DFT results

HfInC2 in P2/m
functional: PET-OMAD-S (machine-learned potential)
ΔH_f: 0.36 eV per atom